Simulation summary

Task: estimate the DFT (r2SCAN) result for the strontium nickel silicide SrNiSi3 (space group I4mm).
Answer: bulk modulus 97 GPa